Relaxed structures from a DFT study of these cases:
- interstitial N in CuAl2 (I4/mcm)
- interstitial N next to a vacancy of Cu in CuAl2 (I4/mcm)
- interstitial N next to a vacancy of Al in CuAl2 (I4/mcm)

They can include metastable forms and reference structures, such as a clean host or a free molecule. Learned potentials proposed many of the starting structures, and made any amorphous part.

A periodic cell (Al128Cu64N), relaxed in r2SCAN:
193
Lattice="-12.0028 0 -9.6007 0 12.0028 -9.6007 12.0028 0 -9.6007" pbc="T T T"
Al -2.137 11.139 -26.354
Cu -0.007 11.983 -25.218
Al 0.956 8.046 -23.995
Al -0.956 9.958 -23.995
Al -3.964 11.044 -24.004
Al 2.05 11.052 -23.991
Cu 0.001 6.001 -22.808
Cu -3.001 9.003 -22.808
Cu 3.001 9.002 -22.808
Cu 6.001 11.999 -22.802
Al 0.952 3.962 -21.603
Al 2.04 6.962 -21.604
Al -0.958 8.044 -21.612
Al 5.04 8.05 -21.603
Al -5.04 9.954 -21.603
Al 0.958 9.96 -21.612
Al -8.039 11.044 -21.6
Al -2.04 11.043 -21.604
Al 3.956 11.045 -21.606
Cu -0.002 6.007 -20.405
Cu -2.996 9 -20.405
Cu 2.996 9.004 -20.405
Cu 0.002 11.998 -20.405
Cu 5.995 12.001 -20.405
Al 0.961 2.081 -19.217
Al -0.961 3.973 -19.206
Al -3.955 5.047 -19.206
Al 2.037 5.05 -19.205
Al -2.041 6.962 -19.203
Al 3.952 6.965 -19.205
Al -5.029 8.041 -19.206
Al 0.952 8.05 -19.211
Al 6.921 8.041 -19.217
Al -6.921 9.964 -19.217
Al -0.952 9.955 -19.211
Al 5.029 9.963 -19.206
Al -3.952 11.039 -19.205
Al 2.041 11.043 -19.203
Al -9.866 11.139 -19.249
Al 8.034 11.056 -19.196
Cu 0 0.102 -18.001
Cu -3.001 3.015 -18.003
Cu 3.001 3.015 -18
Cu -5.987 6.001 -18.003
Cu 0 6.013 -18.001
Cu 5.987 6.001 -18
Cu -8.9 9.002 -18.001
Cu -2.99 9.002 -18.001
Cu 2.99 9.002 -18.001
Cu 8.9 9.002 -18.001
Cu 0 11.992 -18.001
Al -10.943 10.062 -16.855
Al 2.054 0.968 -16.807
Al 5.05 2.05 -16.793
Al -0.961 2.081 -16.785
Al -5.046 3.956 -16.804
Al 0.961 3.973 -16.797
Al 6.953 3.952 -16.793
Al -2.037 5.05 -16.798
Al 3.955 5.047 -16.797
Al -9.866 6.865 -16.754
Al 8.034 6.948 -16.807
Al -3.952 6.965 -16.798
Al 2.041 6.962 -16.8
Al -6.921 8.041 -16.785
Al -0.952 8.05 -16.792
Al 5.029 8.041 -16.797
Al -5.029 9.963 -16.797
Al 0.952 9.955 -16.792
Al 6.921 9.964 -16.785
Al -2.041 11.043 -16.8
Al 3.952 11.039 -16.798
Al -8.034 11.056 -16.807
Cu -3.004 3.018 -15.595
Cu 2.999 3.007 -15.598
Cu -5.984 5.998 -15.595
Cu 0.002 6.007 -15.598
Cu 5.995 6.003 -15.598
Cu -9.022 8.995 -15.617
Cu -2.996 9.004 -15.598
Cu 2.996 9 -15.598
Cu 9.022 9.009 -15.617
Cu -5.995 12.001 -15.598
Cu -0.002 11.998 -15.598
Al -2.042 0.963 -14.403
Al 3.963 0.962 -14.406
Al -5.049 2.048 -14.399
Al 0.953 2.04 -14.407
Al 6.955 2.047 -14.396
Al -6.954 3.953 -14.399
Al -0.952 3.962 -14.4
Al 5.047 3.955 -14.396
Al -9.961 5.038 -14.403
Al 2.043 5.046 -14.397
Al 8.04 5.039 -14.406
Al -3.95 5.052 -14.395
Al -8.039 6.96 -14.403
Al -2.04 6.962 -14.399
Al 3.956 6.959 -14.397
Al 9.953 6.952 -14.39
Al 0.958 8.044 -14.391
Al 6.962 8.049 -14.407
Al -5.04 8.05 -14.4
Al -6.962 9.955 -14.407
Al -0.958 9.96 -14.391
Al 5.04 9.954 -14.4
Al -3.956 11.045 -14.397
Al 2.04 11.043 -14.399
Cu -6.001 0 -13.201
Cu -0.001 0 -13.208
Cu -9.002 3.001 -13.201
Cu -3.001 3.001 -13.201
Cu 2.997 3.001 -13.201
Cu 9.006 3.001 -13.201
Cu -6.001 6.001 -13.201
Cu -0.001 6.001 -13.194
Cu 6.001 6.005 -13.201
Cu -3.001 9.002 -13.194
Cu 3.001 9.003 -13.194
Al -3.95 0.949 -12.007
Al -9.961 0.963 -11.999
Al 2.043 0.955 -12.005
Al 8.04 0.962 -11.996
Al -6.954 2.048 -12.003
Al -0.952 2.04 -12.002
Al 5.047 2.047 -12.006
Al -5.049 3.953 -12.003
Al 0.953 3.962 -11.995
Al 6.955 3.955 -12.006
Al -2.042 5.038 -11.999
Al 3.963 5.039 -11.996
Al 9.96 5.046 -12.005
Al -8.053 5.052 -12.007
Al -3.964 6.96 -11.999
Al 2.05 6.952 -12.012
Al 8.047 6.959 -12.005
Al -0.956 8.046 -12.008
Al 5.04 8.049 -11.995
Al -5.04 9.955 -11.995
Al 0.956 9.958 -12.008
Al -2.05 11.052 -12.012
Cu -5.984 0.003 -10.807
Cu -8.999 3.018 -10.807
Cu -3.004 2.983 -10.807
Cu 2.999 2.995 -10.804
Cu 9.004 3.007 -10.804
Cu -6.019 5.998 -10.807
Cu -0.007 6.021 -10.785
Cu 6.007 6.003 -10.804
Cu -2.981 8.995 -10.785
Cu 2.981 9.009 -10.785
Cu 0.007 11.983 -10.785
Al -7.993 1.009 -9.602
Al -2.037 0.952 -9.604
Al 3.955 0.954 -9.605
Al 9.949 0.968 -9.595
Al -5.046 2.046 -9.598
Al 0.961 2.029 -9.605
Al 6.953 2.05 -9.609
Al -0.961 3.92 -9.617
Al -6.956 3.956 -9.598
Al 5.05 3.952 -9.609
Al -4.01 4.992 -9.602
Al 2.054 5.033 -9.595
Al -2.137 6.865 -9.649
Al 3.969 6.948 -9.595
Al 1.06 7.942 -9.547
Al -1.06 10.062 -9.547
Cu -5.987 0 -8.399
Cu 5.987 0 -8.402
Cu -3.001 2.986 -8.399
Cu 3.001 2.986 -8.402
Cu 0 5.9 -8.401
N 0 9.002 -8.401
Al -1.06 7.942 -7.255
Al -3.955 0.954 -7.196
Al 2.037 0.952 -7.197
Al 7.993 1.009 -7.199
Al -0.961 2.029 -7.197
Al 5.046 2.046 -7.203
Al 0.961 3.92 -7.185
Al -2.054 5.033 -7.206
Al 4.01 4.992 -7.199
Cu 5.984 0.003 -5.994
Cu -2.999 2.995 -5.997
Cu 3.004 2.983 -5.994
Cu 0.007 6.021 -6.016
Al 3.95 0.949 -4.794
Al -2.043 0.955 -4.797
Al 0.952 2.04 -4.799
Al -0.953 3.962 -4.807
Cu 0.001 0 -3.594
Al -0.953 2.04 -2.394

A periodic cell (Al128Cu63N), relaxed in r2SCAN:
192
Lattice="-12.0028 0 -9.6007 0 12.0028 -9.6007 12.0028 0 -9.6007" pbc="T T T"
Cu -0.004 11.994 -25.21
Al 0.954 8.029 -23.993
Al -0.947 9.953 -23.999
Al -3.94 11.047 -24.008
Al 2.038 11.042 -24.004
Cu -0.003 5.956 -22.782
Cu -2.997 9.007 -22.801
Cu 2.998 9.002 -22.805
Cu -5.965 11.995 -22.812
Cu 0.003 12 -22.803
Al 2.049 6.957 -21.598
Al -0.956 8.051 -21.603
Al -5.045 9.95 -21.6
Al 0.955 9.96 -21.603
Al -2.037 11.044 -21.601
Al 3.954 11.044 -21.606
Al 1.012 3.969 -21.54
N 0 2.815 -20.402
Cu 0 6.035 -20.402
Cu -3.001 9.009 -20.398
Cu 3.001 9.009 -20.406
Al 1.108 1.835 -19.254
Al -1.012 3.969 -19.263
Al -3.97 5.052 -19.204
Al 2.123 5.104 -19.179
Al -2.049 6.957 -19.205
Al 3.997 6.992 -19.206
Al 6.966 8.048 -19.2
Al -5.055 8.052 -19.193
Al 0.956 8.051 -19.2
Al -6.963 9.958 -19.193
Al -0.955 9.96 -19.2
Al 5.045 9.95 -19.204
Al -3.954 11.044 -19.198
Al 2.037 11.044 -19.202
Al 7.967 10.973 -19.182
Al -10.026 11.055 -19.23
Cu -0.027 0.006 -18.071
Cu -2.99 2.995 -18.012
Cu 2.984 2.997 -18.016
Cu -6.01 5.999 -17.998
Cu 0.003 5.956 -18.021
Cu 6.016 6.001 -17.997
Cu -9.008 9.006 -17.999
Cu -2.998 9.002 -17.998
Cu 2.997 9.007 -18.002
Cu 9.005 8.98 -17.99
Cu -0.003 12 -18
Cu 5.965 11.995 -17.991
Al 2.028 0.943 -16.789
Al -0.953 2.022 -16.812
Al 0.951 3.937 -16.796
Al -5.044 3.95 -16.804
Al -2.051 5.041 -16.799
Al 3.961 5.035 -16.807
Al 8.054 6.947 -16.795
Al -9.958 6.956 -16.797
Al -3.964 6.963 -16.803
Al 2.035 6.955 -16.808
Al -6.96 8.049 -16.798
Al -0.954 8.029 -16.81
Al 5.041 8.041 -16.803
Al 6.948 9.943 -16.79
Al -11.056 9.975 -16.822
Al -5.044 9.954 -16.791
Al 0.947 9.953 -16.804
Al -2.038 11.042 -16.799
Al 3.94 11.047 -16.795
Al 9.969 11.032 -16.804
Al -8.055 11.053 -16.816
Cu -2.998 2.993 -15.608
Cu 3 2.996 -15.607
Cu -6.001 5.998 -15.601
Cu -0.002 5.995 -15.611
Cu 6.001 5.999 -15.601
Cu -9.009 9.003 -15.604
Cu -2.994 9.003 -15.599
Cu 2.998 8.994 -15.606
Cu 9.005 8.994 -15.597
Cu 0.004 11.994 -15.593
Cu 6.001 11.998 -15.601
Al -2.036 0.957 -14.403
Al 3.951 0.955 -14.405
Al -5.035 2.046 -14.404
Al 0.955 2.035 -14.411
Al 6.958 2.048 -14.398
Al -6.959 3.95 -14.399
Al -0.956 3.954 -14.413
Al 5.034 3.954 -14.401
Al -9.952 5.041 -14.403
Al -3.956 5.039 -14.407
Al 2.037 5.037 -14.408
Al 8.042 5.035 -14.395
Al 3.949 6.947 -14.408
Al -8.039 6.963 -14.399
Al -2.045 6.956 -14.405
Al 9.967 6.955 -14.394
Al -5.043 8.049 -14.404
Al 0.943 8.046 -14.404
Al 6.962 8.041 -14.4
Al 5.055 9.943 -14.412
Al -6.959 9.954 -14.411
Al -0.947 9.975 -14.381
Al 2.034 11.032 -14.399
Al -3.948 11.053 -14.386
Cu 5.991 0 -13.206
Cu -9.013 2.995 -13.19
Cu -2.993 3.004 -13.203
Cu 2.991 2.999 -13.203
Cu 9.019 2.997 -13.187
Cu -5.993 5.999 -13.205
Cu -0.003 5.996 -13.207
Cu 5.987 6.001 -13.205
Cu -2.995 9.006 -13.203
Cu 2.998 8.98 -13.212
Al 8.041 0.937 -11.996
Al -3.948 0.964 -12.002
Al 2.04 0.959 -12
Al -6.923 2.03 -12.018
Al -0.95 2.047 -12.008
Al 5.026 2.038 -12.006
Al -5.03 3.962 -12.003
Al 0.951 3.962 -12.006
Al 6.92 3.958 -12.015
Al -2.04 5.049 -12.004
Al 3.945 5.045 -12.004
Al -8.033 5.052 -11.998
Al 9.88 5.104 -12.023
Al -3.949 6.969 -12.005
Al 2.03 6.97 -11.999
Al 8.005 6.992 -11.997
Al 5.037 8.048 -12.002
Al -6.948 8.052 -12.009
Al -0.948 8.056 -12.011
Al -5.04 9.958 -12.009
Al 0.951 9.997 -11.998
Al 4.036 10.973 -12.02
Al -1.977 11.055 -11.972
Al 10.895 1.835 -11.949
Cu -5.991 -0.001 -10.8
Cu 0 0.006 -10.801
Cu 5.991 -0.001 -10.802
Cu -8.901 2.994 -10.804
Cu -2.987 3.006 -10.801
Cu 2.987 3.006 -10.801
Cu 8.901 2.994 -10.797
Cu -5.981 6.006 -10.803
Cu 0 6.014 -10.801
Cu 5.981 6.006 -10.799
Cu -2.981 9.015 -10.801
Cu 2.981 9.015 -10.801
Al -8.041 0.937 -9.606
Al -2.04 0.959 -9.601
Al 3.948 0.964 -9.6
Al -5.026 2.038 -9.595
Al 0.95 2.047 -9.593
Al 6.923 2.03 -9.584
Al -6.92 3.958 -9.587
Al -0.951 3.962 -9.595
Al 5.03 3.962 -9.598
Al -3.945 5.045 -9.598
Al 2.04 5.049 -9.597
Al -2.03 6.97 -9.603
Al 3.949 6.969 -9.596
Al 0.948 8.056 -9.591
Al -0.951 9.997 -9.604
Al 9.834 0.842 -9.505
Cu -5.991 0 -8.396
Cu -2.991 2.999 -8.399
Cu 2.993 3.004 -8.398
Cu 0.003 5.996 -8.395
Al 8.039 0.947 -7.203
Al -3.951 0.955 -7.197
Al 2.036 0.957 -7.198
Al -6.958 2.048 -7.203
Al -0.955 2.035 -7.19
Al 5.035 2.046 -7.198
Al -5.034 3.954 -7.2
Al 0.956 3.954 -7.188
Al -2.037 5.037 -7.194
Al 3.956 5.039 -7.194
Al -0.943 8.046 -7.197
Cu -6.001 0 -6
Cu -3 2.996 -5.995
Cu 2.998 2.993 -5.994
Cu 0.002 5.995 -5.991
Al -2.028 0.943 -4.813
Al 3.964 0.947 -4.798
Al 0.953 2.022 -4.79
Al -0.951 3.937 -4.806
Cu 0.027 0.006 -3.531
Al 2.168 0.842 -2.496

A periodic cell (Al127Cu64N), relaxed in r2SCAN:
192
Lattice="-12.0028 0 -9.6007 0 12.0028 -9.6007 12.0028 0 -9.6007" pbc="T T T"
Al 0.966 8.053 -24.007
Al -0.949 9.968 -24.007
Al -3.937 11.04 -24.012
Al 2.045 11.047 -24.009
Cu 0.002 6.023 -22.799
Cu -2.979 9.004 -22.799
Cu 3.004 9.009 -22.805
Cu -5.946 11.992 -22.801
Cu 5.987 11.999 -22.803
Al 0.95 3.975 -21.606
Al -2.045 5.051 -21.592
Al -3.952 6.957 -21.592
Al 2.046 6.967 -21.598
Al -0.946 8.056 -21.595
Al 5.046 8.052 -21.601
Al -5.027 9.952 -21.606
Al 0.964 9.966 -21.602
Al 6.966 9.97 -21.598
Al -2.035 11.048 -21.598
Al 3.951 11.047 -21.595
Cu 0.003 6.015 -20.394
Cu -2.987 9.005 -20.394
Cu 3.002 9.003 -20.401
Cu -6.044 11.992 -20.417
Cu 5.991 12.001 -20.397
Al -10.023 10.981 -19.291
Al 0.927 2.056 -19.184
Al -0.973 3.98 -19.197
Al -3.954 5.048 -19.191
Al 2.043 5.035 -19.208
Al -2.043 6.959 -19.184
Al 3.952 6.956 -19.208
Al -5.022 8.029 -19.197
Al 6.952 8.048 -19.196
Al 0.963 8.051 -19.196
Al -6.947 9.929 -19.184
Al -0.951 9.965 -19.196
Al 5.043 9.958 -19.2
Al -3.967 11.045 -19.208
Al 2.041 11.044 -19.2
Al 8.039 11.049 -19.199
Cu -0.005 0.002 -18.014
Cu -3.006 3.002 -17.995
Cu 2.991 2.996 -18.01
Cu -6 5.996 -17.995
Cu 0.005 6.014 -17.992
Cu 5.996 5.992 -18.009
Cu -9 8.997 -18.014
Cu -2.988 9.007 -17.992
Cu 3.006 8.997 -17.996
Cu 9.008 9.004 -18.005
Cu -6.006 11.993 -18.01
Cu 5.997 11.998 -17.991
Al 2.037 0.948 -16.823
Al -0.962 2.043 -16.801
Al -5.044 3.958 -16.792
Al 0.951 3.958 -16.803
Al 3.949 5.037 -16.806
Al -2.046 5.051 -16.795
Al -3.951 6.956 -16.795
Al 2.048 6.968 -16.789
Al 8.052 6.955 -16.812
Al -6.96 8.04 -16.801
Al 5.047 8.033 -16.809
Al -0.939 8.063 -16.775
Al -11.029 9.976 -16.809
Al -5.044 9.953 -16.803
Al 0.978 9.98 -16.817
Al 6.965 9.957 -16.798
Al -8.054 11.039 -16.823
Al 3.95 11.041 -16.811
Al 9.963 11.048 -16.808
Al -2.034 11.051 -16.789
Cu 0.001 0.004 -15.608
Cu -3.001 2.995 -15.6
Cu 2.995 2.988 -15.609
Cu -6.008 6.001 -15.6
Cu 0.005 6.007 -15.594
Cu 6.016 5.977 -15.616
Cu -8.998 9.003 -15.608
Cu -2.995 9.008 -15.594
Cu 3.014 9.019 -15.581
Cu 9.024 9.002 -15.608
Cu -6.014 11.997 -15.609
Cu 5.965 11.99 -15.581
Al -2.038 0.958 -14.403
Al 3.951 0.95 -14.414
Al -5.045 2.045 -14.394
Al 0.957 2.042 -14.407
Al 6.949 2.035 -14.408
Al 5.035 3.948 -14.408
Al -6.957 3.958 -14.394
Al -0.954 3.96 -14.401
Al -3.96 5.042 -14.409
Al 2.035 5.025 -14.401
Al 8.05 5.05 -14.406
Al -9.964 5.065 -14.411
Al -2.059 6.943 -14.406
Al 3.987 6.889 -14.442
Al -8.044 6.965 -14.403
Al 9.964 6.963 -14.405
Al -5.042 8.048 -14.401
Al 0.963 8.043 -14.378
Al 7.023 7.987 -14.408
Al 5.139 9.853 -14.447
Al -6.961 9.959 -14.407
Al -0.959 9.965 -14.378
Al -3.977 11.037 -14.401
Al 1.796 10.798 -14.234
Cu 0.007 0.003 -13.204
Cu -2.99 3.002 -13.202
Cu 2.997 2.986 -13.203
Cu 8.975 3.014 -13.202
Cu -9.013 3.056 -13.2
Cu -6 6.012 -13.202
Cu 0.001 6.01 -13.194
Cu 6.015 5.974 -13.202
Cu 3.078 8.824 -13.209
Cu -2.992 9.003 -13.194
N 2.891 11.893 -13.186
Al -3.944 0.956 -11.993
Al 2.045 0.951 -11.994
Al 8.021 0.967 -11.996
Al -0.95 2.045 -12
Al 5.036 2.035 -11.999
Al -6.898 2.104 -11.981
Al 11.016 2.091 -11.999
Al 6.947 3.947 -11.995
Al -5.015 3.987 -12.006
Al 0.968 3.966 -11.997
Al 3.967 5.02 -11.996
Al -8.047 5.058 -11.993
Al -2.046 5.051 -12.001
Al 2.055 6.926 -11.975
Al -3.951 6.956 -12.001
Al -0.971 8.031 -11.985
Al 5.092 8.016 -11.999
Al 4.01 10.904 -12.033
Al -2.076 11.057 -11.975
Cu 0.001 0.002 -10.8
Cu -9.013 2.958 -10.817
Cu -2.992 3.001 -10.802
Cu 2.999 2.99 -10.796
Cu 8.983 3.008 -10.794
Cu -6.001 6.01 -10.802
Cu -0.004 6.001 -10.794
Cu 6.009 5.982 -10.794
Cu -3.001 8.998 -10.794
Cu 3.025 8.967 -10.819
Al -8.077 0.925 -9.589
Al -2.046 0.951 -9.607
Al 3.957 0.956 -9.586
Al 9.948 0.965 -9.597
Al -5.051 2.032 -9.611
Al 0.956 2.042 -9.599
Al 6.951 2.039 -9.59
Al -6.97 3.951 -9.611
Al -0.954 3.951 -9.595
Al 5.04 3.95 -9.59
Al -3.964 5.038 -9.604
Al 2.047 5.038 -9.599
Al -2.062 6.94 -9.589
Al 3.966 6.947 -9.597
Al 0.963 8.06 -9.612
Al -0.942 9.965 -9.612
Cu -0.005 0.005 -8.395
Cu -3.011 2.995 -8.408
Cu 2.996 2.997 -8.39
Cu 0.002 6.008 -8.404
Al -3.965 0.949 -7.205
Al 2.039 0.949 -7.21
Al 8.036 0.949 -7.192
Al -6.969 2.033 -7.215
Al -0.969 2.046 -7.208
Al 5.041 2.04 -7.193
Al -5.061 3.941 -7.217
Al 0.955 3.965 -7.197
Al 3.95 5.035 -7.192
Al -2.047 5.052 -7.212
Al 2.046 6.962 -7.207
Al -0.939 8.063 -7.221
Cu 0.017 0.014 -5.981
Cu -3.025 3.015 -6.016
Cu 2.988 2.964 -5.981
Cu 0 6.023 -6.007
Al -2.113 0.986 -4.842
Al 0.851 2.138 -4.847
Al -1.015 4.022 -4.807
Al 3.961 0.96 -4.74
Cu -0.178 0.077 -3.609
Al 1.902 1.009 -2.432
Cu -0.035 0.024 -1.218
